First-principles data

r2SCAN+rVV10//rev-vdW-DF2 run on surface step SiHOC(CH3)(CHC(CH3)(O))* → SiOC(CH3)(CHC(CH3)(O))* + H* on the Rh(211) surface (remark: not checked against measurements; a bond is so stretched that an adsorbate may be little more than its pieces; the slab's lower magnetic state isn't used) finished: reaction energy (each species adsorbed separately) = -1.13 eV
optB88-vdW//r2SCAN+rVV10 run on a-SiO2 with a surface OH coverage of 4.1 per nm², reaction [C11H19O2]* + RuO4 → [C11H19O2]O2RuO2* at a full inhibitor layer of 2,2,6,6-tetramethyl-3,5-heptanedione (enol) (bound by Hthd + OH* → C11H19O2* + H2O; 1.4 per nm²), less one molecule per cell,, 1.45 nm² cell (remark: not checked against measurements; one patch of a glass that a learned potential made; other bonds change too; the slab has a lower form) finished: reaction energy (from the separated reactants to the adsorbed products) = -1.25 eV
RPBE//rev-vdW-DF2 run on the reaction CH2CHCHCHCHCH* → CH2CHCHCCHCH* + H* on Cu(111) (remark: not checked against measurements) finished: reaction energy (each species adsorbed separately) = 0.58 eV
RPBE//rev-vdW-DF2 run on the reaction RuH(PF3)* → RuH* + PF3* on Al-terminated RuAl(100) (remark: this method puts whole depositions too far uphill; an adsorbate has partly split) finished: reaction energy (each species adsorbed separately) = 0.42 eV
r2SCAN+rVV10//rev-vdW-DF2 run on dissociation of adsorbed CH3CH2CHC into adsorbed CH3CHCHC and H on Ru(10-11) (remark: not checked against measurements) finished: reaction energy (each species adsorbed separately) = -0.62 eV
RPBE//rev-vdW-DF2 run on Langmuir–Hinshelwood step acac(a) + CH3OH(a) → Hacac(a) + CH3O(a) over Mo(111), Hacac: acetylacetone (enol), acac: acetylacetonate (remark: not checked against measurements) finished: reaction energy (each species adsorbed separately) = 0.14 eV
optB88-vdW//rev-vdW-DF2 run on reaction Ir(C2H4)2(acac)* + O* → Ir(CH3C(O)CC(CH3)O)(C2H4)2* + OH* on Ir(211), acac: acetylacetonate (remark: this method puts whole depositions too far uphill) finished: reaction energy (each species adsorbed separately) = -1.23 eV
rev-vdW-DF2//r2SCAN+rVV10 run on amorphous HfO2 with 6.7 OH per nm², reaction [C6H6N]* + MoO2Cl2 → Cl* + [C6H6N]MoO2Cl at a full inhibitor layer of aniline (bound by aniline + OH* → C6H6N* + H2O; 4.2 per nm²), less one molecule per cell,, 1.19 nm² cell (remark: not checked against measurements; one patch of a glass that a learned potential made) finished: reaction energy (from the separated reactants to the separated products) = -0.25 eV